First-principles data

crystal & space group & system & method & remark & result \\
\hline
NiRhF6 & P312 & - & DFT-PBEsol & - & wavenumber of the lowest-lying optical phonon at the Brillouin zone centre (negative if imaginary) 153.8 cm⁻¹ \\
HfTiAuCu & P4mm & (110) surface, 11.6 Å film & hybrid DFT (HSE06) & - & vacuum work function 4.47 eV \\
WCu5PtNi & I4mm & - & EAM (force field) & doubtful: it relaxed to a cell whose proportions differ from the given one's by over 8% & Voigt–Reuss–Hill shear modulus 31.54 GPa; Young's modulus (Voigt–Reuss–Hill average) 85.90 GPa; frequency of the highest optical mode at Γ in the computed cell 271.9 cm⁻¹; enthalpy of mixing ΔH_mix from the P4/mmm end members WPt6Ni and WCu6Ni -54.91 meV per atom; Poisson's ratio from the Hill-averaged bulk and shear moduli 0.362; polycrystalline longitudinal sound velocity 3.404 km s⁻¹ \\
Ni2CuSb & - & (110)-oriented film, about 10 Å thick, with Zn for the outermost Cu & hybrid DFT (HSE06) & - & calculated energy band gap 0.00 eV \\
WVS3Se & Imm2 & As(S) defect (site 2 of 3), 1 in 12 & rVV10 & - & average DOS within approximately ±0.4 eV of the Fermi level 0.364 states/eV per atom; spin polarization near the Fermi level -1.12 %; total spin magnetic moment of the cell 3.036 μB; largest local magnetic moment (spin contribution) 0.680 μB \\
RuCuZn2 & C2/m & neutral O interstitial, 36-atom cell & hybrid DFT (HSE06) & - & average DOS within approximately ±0.4 eV of the Fermi level 0.371 states/eV per atom \\
altaite (PbTe) & - & neutral V(Te) defect, 32-atom cell, Te-rich & DFT (r2SCAN) & doubtful & E_f 2.29 eV \\
HfTiSi & - & (101)-oriented film, about 10 Å thick (on the ordered crystal's own axes) & hybrid DFT (HSE06) & - & average DOS within approximately ±0.2 eV of the Fermi level 0.695 states/eV per atom \\
SrAg4 & I4/mmm & - & HISS+SOC & - & calculated energy band gap 0.00 eV \\
K2NaInBr4 & P2/m & Tl(In) defect, 1 in 4 & DFT (r2SCAN) & - & energy of substitution -0.52 eV \\
TiMnIrZn & - & (110)-oriented film, about 8 Å thick, with Ta for the outermost Ti & DFT (r2SCAN) & - & average DOS within approximately ±0.2 eV of the Fermi level 0.640 states/eV per atom; spin polarization near the Fermi level -7.90 %; largest local magnetic moment (spin contribution) 3.759 μB \\
Rb2Ga2As2O & C2/m & - & MACE-MPA-0+D3(BJ) (machine-learned potential) & - & Voigt–Reuss–Hill shear modulus 19.37 GPa; Young's modulus (Voigt–Reuss–Hill average) 48.69 GPa; frequency of the highest optical mode at Γ in the computed cell 600.8 cm⁻¹; Poisson's ratio from the Hill-averaged bulk and shear moduli 0.257; polycrystalline longitudinal sound velocity 3.534 km s⁻¹; aggregate shear-wave velocity V_S 2.021 km s⁻¹ \\